Computed values

## alpha-alumina, N–Hf defect pair (N_O–Hf_Al), charge +1, spin 1/2, about C1 symmetry, nucleus: O with 4 Al at 1.87 to 2.01 Å, 2.73 Å from the atom with the most spin
HSE results
principal ¹⁷O hyperfine value (smallest in size): -0.81 MHz
principal ¹⁷O hyperfine value (middle in size): -0.83 MHz
principal ¹⁷O hyperfine value (largest in size): -11.0 MHz
core-polarization part of the isotropic ¹⁷O hyperfine coupling: 2.51 MHz

## HfO2 (space group Pca21), C on O's site next to Mg on Hf's site, charge +1, spin 1/2, on the O site with 3 Hf at a mean 2.10 Å, about C1 symmetry, nucleus: O with 1 C at 1.41 Å, 2 Hf at 2.16 to 2.32 Å and 1 Mg at 2.34 Å, 1.41 Å from the atom with the most spin
HSE results
remark: the electron may be partly the host's own
principal ¹⁷O hyperfine value (smallest in size): 0.41 MHz
principal ¹⁷O hyperfine value (middle in size): 1.91 MHz
principal ¹⁷O hyperfine value (largest in size): -40.8 MHz
core-polarization part of the isotropic ¹⁷O hyperfine coupling: 10.0 MHz

## bixbyite indium oxide (space group Ia-3, cubic), N–Al defect pair (N_O–Al_In), charge 0, spin 1/2, on the In site with 6 O at a mean 2.18 Å, about C1 symmetry, nucleus: O with 4 In at 2.16 to 2.21 Å, 2.86 Å from the atom with the most spin
HSE results
principal ¹⁷O hyperfine value (smallest in size): -3.93 MHz
principal ¹⁷O hyperfine value (middle in size): -4.27 MHz
principal ¹⁷O hyperfine value (largest in size): -21.4 MHz
core-polarization part of the isotropic ¹⁷O hyperfine coupling: 4.61 MHz

## monoclinic zirconia, Mg–C defect pair (Mg_Zr–C_O), charge -1, spin 1/2, on the O site with 3 Zr at a mean 2.09 Å, about C1 symmetry, nucleus: O with 1 C at 1.40 Å, 1 Mg at 2.05 Å and 2 Zr at 2.12 to 2.53 Å, 1.4 Å from the atom with the most spin
HSE results
remark: this charge is never the stable one
principal ¹⁷O hyperfine value (smallest in size): 6.56 MHz
principal ¹⁷O hyperfine value (middle in size): 8.65 MHz
principal ¹⁷O hyperfine value (largest in size): -60.8 MHz
core-polarization part of the isotropic ¹⁷O hyperfine coupling: 19.0 MHz

## zincite (ZnO), Tc-on-Zn substitution, charge +1, spin 2, about Cs symmetry, nucleus: O with 3 Zn at 1.95 to 2.03 Å and 1 Tc at 2.05 Å, 2.05 Å from the atom with the most spin, mean of 2 alike
HSE results
principal ¹⁷O hyperfine value (smallest in size): -6.21 MHz
principal ¹⁷O hyperfine value (middle in size): -8.64 MHz
principal ¹⁷O hyperfine value (largest in size): -10.9 MHz
core-polarization part of the isotropic ¹⁷O hyperfine coupling: 3.67 MHz

## α-quartz silica, S–C defect pair (S_O–C_O), charge +1, spin 1/2, about C1 symmetry, nucleus: O with 2 Si at 1.58 to 1.63 Å, 3.98 Å from the atom with the most spin
HSE results
principal ¹⁷O hyperfine value (smallest in size): -2.79 MHz
principal ¹⁷O hyperfine value (middle in size): -2.87 MHz
principal ¹⁷O hyperfine value (largest in size): -9.21 MHz
core-polarization part of the isotropic ¹⁷O hyperfine coupling: 1.54 MHz

## beta-Ga2O3 (space group C2/m), Li on Ga's site next to S on O's site, charge -1, spin 1/2, on the Ga site with 4 O at a mean 1.84 Å and the O site with 3 Ga at a mean 1.91 Å, about Cs symmetry, nucleus: O with 3 Ga at 1.83 to 1.95 Å, 2.96 Å from the atom with the most spin, mean of 2 alike
HSE results
remark: this charge is never the stable one
principal ¹⁷O hyperfine value (smallest in size): -4.23 MHz
principal ¹⁷O hyperfine value (middle in size): -4.55 MHz
principal ¹⁷O hyperfine value (largest in size): -16.5 MHz
core-polarization part of the isotropic ¹⁷O hyperfine coupling: 3.03 MHz

## hexagonal lanthanum oxide (space group P-3m1, trigonal), Mn on the La site (Mn_La), charge 0, spin 2, about C1 symmetry, nucleus: O with 3 La at 2.28 to 2.34 Å, 3.15 Å from the atom with the most spin
HSE results
principal ¹⁷O hyperfine value (smallest in size): -0.82 MHz
principal ¹⁷O hyperfine value (middle in size): -0.83 MHz
principal ¹⁷O hyperfine value (largest in size): -3.06 MHz
core-polarization part of the isotropic ¹⁷O hyperfine coupling: 0.38 MHz

## MgO (magnesium oxide) (space group Fm-3m, cubic), vacancy–Ti defect pair (Vac_O–Ti_Mg), charge +1, spin 1/2, about C2v symmetry, nucleus: O with 6 Mg at 2.07 to 2.11 Å, 4.67 Å from the atom with the most spin, mean of 2 alike
HSE results
principal ¹⁷O hyperfine value (smallest in size): 2.27 MHz
principal ¹⁷O hyperfine value (middle in size): 2.30 MHz
principal ¹⁷O hyperfine value (largest in size): 2.95 MHz
core-polarization part of the isotropic ¹⁷O hyperfine coupling: -0.21 MHz

## HfZrO4 (HZO) (space group Pc, monoclinic), vacancy–Si defect pair (Vac_O–Si_Hf), polar orthorhombic phase, Hf and Zr in alternate (001) planes, charge -1, spin 1/2, on the O site with 2 Hf and 1 Zr at a mean 2.11 Å, about C1 symmetry, nucleus: O with 1 Si at 1.72 Å and 2 Zr at 2.09 to 2.22 Å, 1.72 Å from the atom with the most spin
HSE results
principal ¹⁷O hyperfine value (smallest in size): -1.79 MHz
principal ¹⁷O hyperfine value (middle in size): -3.14 MHz
principal ¹⁷O hyperfine value (largest in size): -14.9 MHz
core-polarization part of the isotropic ¹⁷O hyperfine coupling: 2.87 MHz

## rutile germanium dioxide, W on the Ge site (W_Ge), charge +1, spin 1/2, about D2h symmetry, nucleus: O with 3 Ge at 1.87 to 1.91 Å, 4.42 Å from the atom with the most spin, mean of 8 alike
HSE results
principal ¹⁷O hyperfine value (smallest in size): -0.58 MHz
principal ¹⁷O hyperfine value (middle in size): -0.59 MHz
principal ¹⁷O hyperfine value (largest in size): -1.79 MHz
core-polarization part of the isotropic ¹⁷O hyperfine coupling: 0.22 MHz

## hafnon (hafnium silicate), vacancy–F defect pair (Vac_Hf–F_O), charge 0, spin 1/2, about C1 symmetry, nucleus: O with 1 Si at 1.69 Å and 1 Hf at 2.39 Å, with the most spin
HSE results
remark: this charge is never the stable one
principal ¹⁷O hyperfine value (smallest in size): 89.9 MHz
principal ¹⁷O hyperfine value (middle in size): 93.2 MHz
principal ¹⁷O hyperfine value (largest in size): -303 MHz
core-polarization part of the isotropic ¹⁷O hyperfine coupling: 111 MHz